Computed values

clean Ru(0001), reaction Ru(dmpd)2 → C14H21Ru* + H* (by C-H scission; Ru(dmpd)2 = bis(2,4-dimethylpentadienyl)ruthenium) at a full inhibitor layer of acetylacetone (enol) (bound by Hacac → C5H7O2* + ½ H2; 2.5 per nm²), supercell area of 1.57 nm² by r²SCAN+rVV10 (remark: an unconfirmed saddle; the inhibitors move aside, over an unknown barrier) => dTS(C–H), reacting atoms 1.60 angstrom, dTS(H–Ru), reacting atoms 2.10 angstrom, dTS(C–Ru), reacting atoms 2.35 angstrom
bare W(110), reaction Mo(PhEt)2 → C16H19Mo* + H* (by C-H scission; Mo(PhEt)2 = bis(ethylbenzene)molybdenum) at a full inhibitor layer of butanal (bound by butanal → C4H7O* + ½ H2; 4.0 per nm²), 1.48 nm² cell by r²SCAN+rVV10 => dTS(C–H), reacting atoms 1.58 angstrom, dTS(H–W), reacting atoms 1.79 angstrom, dTS(C–W), reacting atoms 2.45 angstrom
clean Cu(111), reaction Hf(NMe2)4 → C8H23HfN4* + H* (by C-H scission; Hf(NMe2)4 = tetrakis(dimethylamido)hafnium) at a full inhibitor layer of acetic acid (bound by AcOH → C2H3O2* + ½ H2; 6.7 per nm²), supercell area of 1.48 nm² by r²SCAN+rVV10 (remark: the inhibitors move aside, over an unknown barrier) => dTS(C–H), reacting atoms 1.49 angstrom, dTS(H–Cu), reacting atoms 2.46 angstrom, dTS(C–Cu), reacting atoms 2.97 angstrom
clean Mo(110), reaction Hf(NMe2)4 → C8H23HfN4* + H* (by C-H scission; Hf(NMe2)4 = tetrakis(dimethylamido)hafnium) at a full inhibitor layer of butanal (bound by butanal → C4H7O* + ½ H2; 5.9 per nm²), less one molecule per cell,, supercell area of 1.54 nm² by r²SCAN+rVV10 => dTS(C–H), reacting atoms 1.84 angstrom, dTS(H–Mo), reacting atoms 2.05 angstrom, dTS(C–Mo), reacting atoms 3.76 angstrom
bare C54-TiSi2(001), reaction Hf(NMe2)4 → C8H23HfN4* + H* (by C-H scission; Hf(NMe2)4 = tetrakis(dimethylamido)hafnium) at a full inhibitor layer of butanal (bound by butanal → C4H7O* + H*; 3.8 per nm²), 1.57 nm² cell by r²SCAN+rVV10 (remark: an unconfirmed saddle; the inhibitors move aside, over an unknown barrier; the slab has a lower form) => dTS(C–H), reacting atoms 1.96 angstrom, dTS(H–Ti), reacting atoms 1.90 angstrom, dTS(C–Si), reacting atoms 3.17 angstrom